Calculated properties

Compound, Case, Theory, Remark, Result
ferroelectric Pca2_1 HfO₂(001) film sandwiched between Ru(0001) electrodes under short-circuit conditions, "single-domain film of 8 cation planes, atomically sharp contacts to hcp ruthenium strained to match it, polarization with respect to the cubic fluorite phase", LDA on r2SCAN+rVV10 geometries, the same calculation in r2SCAN+rVV10 missed its lab check; the electrode is strained by up to 6.4%; includes any change in the interface's bonding, Φn(P away from electrode) − Φn(P toward electrode) -0.46 eV
a shorted capacitor of polar (Pca21) Hf0.5Zr0.5O2 (001) between Ti-ended TiN(111) electrodes, "8 cation planes thick, ordered alloy, rock-salt TiN strained to fit the film, abrupt single-domain model, polarization counted from cubic fluorite, with 1 O removed for each outermost cation at its top interface, at the bottom electrode", r2SCAN+rVV10, "this method missed its lab check; a band edge is near the Fermi level in r2SCAN+rVV10, so carriers may spill into the film; electrons in the film probably pin an interface's barrier; includes any change in the interface's bonding", Φn(P away from electrode) − Φn(P toward electrode) 0.42 eV
ferroelectric Pca2_1 HfO₂(001) film sandwiched between Ti-terminated TiN(111) electrodes under short-circuit conditions, "8 cation planes thick, rock-salt TiN strained to fit the film, abrupt single-domain model, polarization counted from cubic fluorite, with 1/2 O added for each outermost cation at its top interface, at the bottom electrode", PBEsol with a finer k-mesh on r2SCAN+rVV10 geometries, the same calculation in r2SCAN+rVV10 missed its lab check; includes any change in the interface's bonding, Φn(P away from electrode) − Φn(P toward electrode) -0.24 eV
"MFM capacitor at 0 V (ferroelectric: Pca21 Hf₀.₅Zr₀.₅O₂ (001), both electrodes: Mo (001))", "8 cation layers thick, ordered alloy, bcc Mo strained to match the film, abrupt interfaces, single domain, polarization referenced to cubic fluorite", PBEsol on r2SCAN+rVV10 geometries, the same calculation in r2SCAN+rVV10 missed its lab check; the electrode is strained by up to 5.6%; includes any change in the interface's bonding, Φn(P away from electrode) − Φn(P toward electrode) -0.41 eV
V(001)/P4mm-PbZr₀.₅Ti₀.₅O₃(001)/V(001) junction in short circuit, "16 cation planes thick, ending in (Zr,Ti)O2 below and PbO above, ordered alloy, bcc V strained to fit the film, single domain, at the top electrode", r2SCAN+rVV10, "this method missed its lab check; the electrode is strained by up to 5.3%; a band edge is near the Fermi level in r2SCAN+rVV10, so carriers may spill into the film; an interface reacted; carriers spilled into the film in r2SCAN+rVV10, so barriers and fields reflect a pinned band edge, not the interface; includes any change in the interface's bonding", Φn(P away from electrode) − Φn(P toward electrode) 0.61 eV; effective screening length λ_eff 0.034 Å
ferroelectric Pca2_1 Hf₀.₅Zr₀.₅O₂(001) film sandwiched between O-terminated RuO₂(100) electrodes under short-circuit conditions, "10 cation planes thick, ordered alloy, rutile RuO2 strained to fit the film, abrupt single-domain model, polarization counted from cubic fluorite", r2SCAN+rVV10, this method missed its lab check; sensitive to spin; includes any change in the interface's bonding, Φn(P away from electrode) − Φn(P toward electrode) 1.63 eV; effective screening length λ_eff 0.189 Å
shorted MIM structure with TiN(001) plates and a (001)-oriented P4mm PbZr₀.₅Ti₀.₅O₃ insulator, "17 cation planes thick, ending in PbO, ordered alloy, rock-salt TiN strained to fit the film, abrupt single-domain model", r2SCAN+rVV10, "this method missed its lab check; the electrode is strained by up to 5.5%; sensitive to spin; a band edge is near the Fermi level in r2SCAN+rVV10, so carriers may spill into the film; electrons in the film probably pin an interface's barrier; includes any change in the interface's bonding", Φn(P away from electrode) − Φn(P toward electrode) -0.61 eV
a shorted capacitor of polar (Pca21) Hf0.5Zr0.5O2 (001) between W(110) electrodes, "8 cation planes thick, ordered alloy, bcc W strained to fit the film, single domain, polarization counted from cubic fluorite, with Ge in place of all the outermost cations at its top interface, at the top electrode", RPBE on r2SCAN+rVV10 geometries, the same calculation in r2SCAN+rVV10 missed its lab check; an interface reacted; includes any change in the interface's bonding, Φn(P away from electrode) − Φn(P toward electrode) 1.23 eV
ferroelectric Pca2_1 Hf₀.₅Zr₀.₅O₂(001) film sandwiched between N-terminated WN(0001) electrodes under short-circuit conditions, "8 cation layers thick, ordered alloy, NiAs-type WN strained to match the film, abrupt interfaces, single domain, polarization relative to cubic fluorite", PBEsol with a finer k-mesh on r2SCAN+rVV10 geometries, the same calculation in r2SCAN+rVV10 missed its lab check; the electrode is strained by up to 7.2%; the relaxation didn't fully converge; an electrode reconstructed; includes any change in the interface's bonding, Φn(P away from electrode) − Φn(P toward electrode) -1.78 eV
a shorted capacitor of wurtzite ZnO (0001) between C-ended TiC(111) electrodes, "8 cation planes thick, rock-salt TiC strained to fit the film, abrupt single-domain model", PBEsol on r2SCAN+rVV10 geometries, "the same calculation in r2SCAN+rVV10 missed its lab check; the electrode is strained by up to 5.7%; an electrode reconstructed; sensitive to the k-mesh; a band edge is near the Fermi level in r2SCAN+rVV10, so carriers may spill into the film; includes any change in the interface's bonding", Φn(P away from electrode) − Φn(P toward electrode) -0.80 eV
ferroelectric Pca2_1 Hf₀.₅Zr₀.₅O₂(001) film sandwiched between Ta-terminated TaN(111) electrodes under short-circuit conditions, "8 cation planes thick, ordered alloy, rock-salt TaN strained to fit the film, abrupt single-domain model, polarization counted from cubic fluorite, with 1/2 O removed and 1/2 F added for each outermost cation at its top interface, at the top electrode", r2SCAN+rVV10, this method missed its lab check; an electrode reconstructed; includes any change in the interface's bonding, Φn(P away from electrode) − Φn(P toward electrode) -0.37 eV; effective screening length λ_eff -0.026 Å
shorted capacitor of polar (Pca21) Hf0.5Zr0.5O2 (001) on Ti-ended TiN(111) and under Ir(111), "8 cation planes thick, ordered alloy, rock-salt TiN and fcc Ir strained to fit the film, abrupt single-domain model, polarization counted from cubic fluorite, at the bottom electrode", r2SCAN+rVV10, this method missed its lab check; the top electrode is strained by up to 6.9%; includes any change in the interface's bonding, Φn(P away from electrode) − Φn(P toward electrode) 0.68 eV; effective screening length λ_eff 0.057 Å
short-circuited VN(111)/Ga₀.₆₇Sc₀.₃₃N(0001)/VN(111) capacitor with a wurtzite film and N-terminated electrodes, "8-cation-plane alloy slab with ordered zigzag chains of the minor cation, VN in the NaCl structure epitaxially strained to the slab, atomically abrupt contacts, no domain walls", RPBE on r2SCAN+rVV10 geometries, the same calculation in r2SCAN+rVV10 missed its lab check; an electrode reconstructed; includes any change in the interface's bonding, Φn(P away from electrode) − Φn(P toward electrode) 0.35 eV
a shorted capacitor of polar (Pca21) Hf0.5Zr0.5O2 (001) between Si-ended CoSi2(001) electrodes, "8 cation planes thick, ordered alloy, fluorite-type CoSi2 strained to fit the film, abrupt single-domain model, polarization counted from cubic fluorite, with 1/2 F added for each outermost cation at its top interface, at the bottom electrode", PBEsol on r2SCAN+rVV10 geometries, the same calculation in r2SCAN+rVV10 missed its lab check; the electrode is strained by up to 5.1%; an electrode reconstructed; includes any change in the interface's bonding, Φn(P away from electrode) − Φn(P toward electrode) -0.06 eV
a shorted capacitor of polar (Pca21) Hf0.5Zr0.5O2 (111) between Ru(0001) electrodes, "6 cation planes thick, ordered alloy, hcp Ru strained to fit the film, abrupt single-domain model, polarization counted from cubic fluorite, with Sc in place of all the outermost cations and 1/2 O removed for each outermost cation at its top interface, at the top electrode", PBEsol with a finer k-mesh on r2SCAN+rVV10 geometries, the same calculation in r2SCAN+rVV10 missed its lab check; includes any change in the interface's bonding, Φn(P away from electrode) − Φn(P toward electrode) 0.05 eV
ferroelectric Pca2_1 Hf₀.₅Zr₀.₅O₂(001) film sandwiched between Re(0001) electrodes under short-circuit conditions, "film thickness 8 cation planes, ordered cation arrangement, misfit strain taken up by hcp Re, sharp interfaces, no domain walls, P measured from cubic fluorite", PBEsol on r2SCAN+rVV10 geometries, the same calculation in r2SCAN+rVV10 missed its lab check; the electrode is strained by up to 5.5%; includes any change in the interface's bonding, Φn(P away from electrode) − Φn(P toward electrode) -0.87 eV
(0001) slab of GaN in the wurtzite structure between the NiO₂ faces of shorted LaNiO₃(001) electrodes, "film of 8 cation planes, electrodes of cubic perovskite LaNiO₃ strained to match it, single polarization domain", LDA on r2SCAN+rVV10 geometries, the same calculation in r2SCAN+rVV10 missed its lab check; an electrode reconstructed; an interface reacted; sensitive to spin; includes any change in the interface's bonding, Φn(P away from electrode) − Φn(P toward electrode) 0.05 eV
shorted capacitor of wurtzite Al0.67Sc0.33N (0001) on Mo(110) and under Ru(0001), "8 cation planes thick, ordered alloy with zigzag chains of the rarer cation, bcc Mo and hcp Ru strained to fit the film, abrupt single-domain model, at the bottom electrode", RPBE on r2SCAN+rVV10 geometries, the same calculation in r2SCAN+rVV10 missed its lab check; includes any change in the interface's bonding, Φn(P away from electrode) − Φn(P toward electrode) -0.27 eV
"w-Ga₀.₆₇Sc₀.₃₃N(0001) capacitor (Ta(110) electrodes, shorted, V = 0)", "8 cation layers, ordered zigzag-chain alloy, bcc Ta electrodes lattice-matched to the film, monodomain", PBEsol with a finer k-mesh on r2SCAN+rVV10 geometries, "the same calculation in r2SCAN+rVV10 missed its lab check; the electrode is strained by up to 6.4%; an interface reacted; rough, as the potential in the film isn't linear; includes any change in the interface's bonding", Φn(P away from electrode) − Φn(P toward electrode) 0.10 eV
a shorted capacitor of polar (Pca21) ZrO2 (001) between Mo(110) electrodes, "10 cation planes thick, bcc Mo strained to fit the film, abrupt single-domain model, polarization counted from cubic fluorite", PBEsol on r2SCAN+rVV10 geometries, the same calculation in r2SCAN+rVV10 missed its lab check; includes any change in the interface's bonding, Φn(P away from electrode) − Φn(P toward electrode) 0.03 eV
short-circuited TiN(111)/Al₀.₆₇Sc₀.₃₃N(0001)/TiN(111) capacitor with a wurtzite film and Ti-terminated electrodes, "8 cation planes thick, ordered alloy with zigzag chains of the rarer cation, rock-salt TiN strained to fit the film, single domain, with In in place of all the outermost cations at its top interface, at the top electrode", r2SCAN+rVV10, this method missed its lab check; the electrode is strained by up to 5.6%; an interface reacted; includes any change in the interface's bonding, Φn(P away from electrode) − Φn(P toward electrode) 0.78 eV; effective screening length λ_eff 0.032 Å
polar orthorhombic HfO₂(001) thin film (space group Pca2_1) with silicon-terminated CoSi₂(001) top and bottom electrodes shorted together, "film thickness 8 cation planes, fluorite-structured CoSi₂ strained in-plane to match the film, atomically sharp interfaces, single-domain state, P measured from cubic fluorite", r2SCAN+rVV10, this method missed its lab check; the electrode is strained by up to 5.6%; includes any change in the interface's bonding, Φn(P away from electrode) − Φn(P toward electrode) 0.03 eV; effective screening length λ_eff 0.002 Å
a shorted capacitor of polar (Pca21) Hf0.5Zr0.5O2 (111) between Ir(111) electrodes, "6 cation planes thick, ordered alloy, fcc Ir strained to fit the film, abrupt single-domain model, polarization counted from cubic fluorite, with 1/2 O removed and 1/2 N added for each outermost cation at its top interface, at the top electrode", TASK on r2SCAN+rVV10 geometries, the same calculation in r2SCAN+rVV10 missed its lab check; includes any change in the interface's bonding, Φn(P away from electrode) − Φn(P toward electrode) 0.28 eV
a shorted capacitor of polar (Pca21) ZrO2 (001) between Ag(111) electrodes, "8 cation planes thick, fcc Ag strained to fit the film, abrupt single-domain model, polarization counted from cubic fluorite", PBEsol on r2SCAN+rVV10 geometries, the same calculation in r2SCAN+rVV10 missed its lab check; the electrode is strained by up to 5.3%; includes any change in the interface's bonding, Φn(P away from electrode) − Φn(P toward electrode) 0.05 eV
"w-AlN(0001) capacitor (Pt(111) electrodes, shorted, V = 0)", "8 cation planes thick, fcc Pt strained to fit the film, abrupt single-domain model, with 1/3 N removed for each outermost cation at its top interface, at the bottom electrode", LDA on r2SCAN+rVV10 geometries, the same calculation in r2SCAN+rVV10 missed its lab check; an electrode reconstructed; includes any change in the interface's bonding, Φn(P away from electrode) − Φn(P toward electrode) 0.04 eV
a shorted capacitor of wurtzite Al0.86B0.14N (0001) between Ti-ended TiN(111) electrodes, "8 cation planes thick, ordered alloy with zigzag chains of the rarer cation, rock-salt TiN strained to fit the film, single domain", PBEsol with a finer k-mesh on r2SCAN+rVV10 geometries, the same calculation in r2SCAN+rVV10 missed its lab check; an interface reacted; includes any change in the interface's bonding, Φn(P away from electrode) − Φn(P toward electrode) -0.40 eV
"w-Al₀.₆₇Sc₀.₃₃N(0001) capacitor (Ni(111) electrodes, shorted, V = 0)", "sharp-interface monodomain model, 8 cation planes, ordered supercell with zigzag minority-cation chains, Ni (fcc, Fm-3m) strained to the film's in-plane cell", RPBE on r2SCAN+rVV10 geometries, the same calculation in r2SCAN+rVV10 missed its lab check; includes any change in the interface's bonding, Φn(P away from electrode) − Φn(P toward electrode) -0.10 eV
wurtzite ZnO(0001) capacitor with shorted WSi₂(110) electrodes, "8 cation-layer film, strained tetragonal WSi₂ commensurate with the film, abrupt interfaces, one polarization domain", RPBE on r2SCAN+rVV10 geometries, "the same calculation in r2SCAN+rVV10 missed its lab check; the electrode is strained by up to 5.8%; carriers spilled into the film in r2SCAN+rVV10, so barriers and fields reflect a pinned band edge, not the interface; includes any change in the interface's bonding", Φn(P away from electrode) − Φn(P toward electrode) -1.02 eV
"MFM capacitor at 0 V (ferroelectric: Pca21 Hf₀.₅Zr₀.₅O₂ (111), both electrodes: Pt (111))", "6 cation planes thick, ordered alloy, fcc Pt strained to fit the film, abrupt single-domain model, polarization counted from cubic fluorite, with 1/2 O removed and 1/2 N added for each outermost cation at its top interface, at the top electrode", PBEsol on r2SCAN+rVV10 geometries, the same calculation in r2SCAN+rVV10 missed its lab check; an electrode reconstructed; includes any change in the interface's bonding, Φn(P away from electrode) − Φn(P toward electrode) -0.12 eV
Al(001)/P4mm-PbTiO₃(001)/Al(001) junction in short circuit, "16 cation planes thick, ending in TiO2 below and PbO above, fcc Al strained to fit the film, abrupt single-domain model, at the top electrode", r2SCAN+rVV10, "this method missed its lab check; carriers spilled into the film in r2SCAN+rVV10, so barriers and fields reflect a pinned band edge, not the interface; an electrode reconstructed; sensitive to the k-mesh; includes any change in the interface's bonding", Φn(P away from electrode) − Φn(P toward electrode) -0.07 eV; effective screening length λ_eff -0.004 Å
wurtzite Ga₀.₆₇Sc₀.₃₃N(0001) sandwiched between short-circuited Zr-terminated ZrB₂(0001) electrodes, "film 8 cation planes thick, ordered alloy with zigzag chains of the rarer cation, AlB₂-type ZrB₂ electrodes strained to fit it, single polarization domain", r2SCAN+rVV10, "this method missed its lab check; an interface reacted; carriers spilled into the film in r2SCAN+rVV10, so barriers and fields reflect a pinned band edge, not the interface; includes any change in the interface's bonding", Φn(P away from electrode) − Φn(P toward electrode) -2.00 eV; effective screening length λ_eff -0.069 Å
ferroelectric Pca2_1 HfO₂(001) film sandwiched between W(110) electrodes under short-circuit conditions, "8 cation planes thick, bcc W strained to fit the film, abrupt single-domain model, polarization counted from cubic fluorite, with 1/2 O added and 1/2 H added for each outermost cation at its top interface, at the top electrode", LDA on r2SCAN+rVV10 geometries, the same calculation in r2SCAN+rVV10 missed its lab check; includes any change in the interface's bonding, Φn(P away from electrode) − Φn(P toward electrode) -0.07 eV